First-principles data

We ran optB86b-vdW on r2SCAN geometries on vacancy-assisted Be migration in RuAl (space group Pm-3m, cubic) (Al-substitutional, in a pair with V_Al, rich limits at Δμ_i = 0 or zero vacancy formation energy, whichever is reached first, without other compounds) (remark: the same calculation in r2SCAN missed its lab check; an upper bound; the vacancy wasn't relaxed in its final electronic state; diffusion in real samples may be far faster) and found that its E_a for diffusion, equilibrium c_v, Ru-rich is 5.29 eV and its E_a for diffusion, equilibrium c_v, Al-rich is 6.54 eV.

When vacancy-assisted Mn migration in RuSi (space group Pm-3m, cubic) (Si-substitutional, in a pair with V_Si, rich limits at Δμ_i = 0 or zero vacancy formation energy, whichever is reached first, without other compounds) is calculated with optB86b-vdW on r2SCAN geometries (remark: the same calculation in r2SCAN missed its lab check; may not be converged with the cell's size; diffusion in real samples may be far faster), the E_a for diffusion, equilibrium c_v, Ru-rich is 3.06 eV and the E_a for diffusion, equilibrium c_v, Si-rich is 3.66 eV.

We ran RPBE on r2SCAN geometries on vacancy-assisted Os migration in NbN (space group P-6m2, hexagonal) (N-substitutional, in a pair with V_N, rich limits at Δμ_i = 0 or zero vacancy formation energy, whichever is reached first, without other compounds) (remark: the same calculation in r2SCAN missed its lab check; may not be converged with the cell's size; diffusion in real samples may be far faster) and found that its E_a for diffusion, equilibrium c_v, Nb-rich is 3.05 eV and its E_a for diffusion, equilibrium c_v, N-rich is 4.96 eV.

When vacancy-assisted Pt migration in Pd2Si (space group P-62m, hexagonal) (Pd-substitutional, in a pair with V_Pd, rich limits at Δμ_i = 0 or zero vacancy formation energy, whichever is reached first, without other compounds) is calculated with RPBE on r2SCAN geometries (remark: the same calculation in r2SCAN missed its lab check; diffusion in real samples may be far faster), the E_a for diffusion, equilibrium c_v, Pd-rich is 2.32 eV and the E_a for diffusion, equilibrium c_v, Si-rich is 1.33 eV.

When Re migration by the vacancy mechanism in OsAl (space group Pm-3m) (starting from Re on Os's site and a vacancy of Os, whose lowest pair has Re moved to Al's site, rich limits set by the pure elements or spontaneous vacancies, ignoring other compounds) is calculated with RPBE on r2SCAN geometries (remark: the same calculation in r2SCAN missed its lab check; an upper bound; diffusion in real samples may be far faster), the E_a for diffusion, equilibrium c_v, Os-rich is 3.89 eV and the E_a for diffusion, equilibrium c_v, Al-rich is 3.16 eV.

We ran PBEsol on r2SCAN geometries on vacancy-assisted Sn migration in VN (space group P-6m2, hexagonal) (at a V lattice site with a paired V vacancy, rich limits bounded by the pure elements or by spontaneously forming vacancies, no competing compounds included) (remark: the same calculation in r2SCAN missed its lab check; a structure wasn't relaxed in its final electronic state; diffusion in real samples may be far faster) and found that its E_a for diffusion, equilibrium c_v, V-rich is 6.96 eV and its E_a for diffusion, equilibrium c_v, N-rich is 4.20 eV.

We ran optB86b-vdW on r2SCAN geometries on vacancy-assisted Mg migration in RuTi (space group Pm-3m, cubic) (Ru-substitutional, in a pair with V_Ru, rich limits at Δμ_i = 0 or zero vacancy formation energy, whichever is reached first, without other compounds) (remark: the same calculation in r2SCAN missed its lab check; an upper bound; diffusion in real samples may be far faster) and found that its E_a for diffusion, equilibrium c_v, Ru-rich is 6.66 eV and its E_a for diffusion, equilibrium c_v, Ti-rich is 5.13 eV.

We ran optB86b-vdW on r2SCAN geometries on vacancy-assisted Ir migration in Ni3Si (space group Pm-3m, cubic) (Ni-substitutional, in a pair with V_Ni, rich limits at Δμ_i = 0 or zero vacancy formation energy, whichever is reached first, without other compounds) (remark: the same calculation in r2SCAN missed its lab check; diffusion in real samples may be far faster) and found that its E_a for diffusion, equilibrium c_v, Ni-rich is 2.62 eV and its E_a for diffusion, equilibrium c_v, Si-rich is 2.02 eV.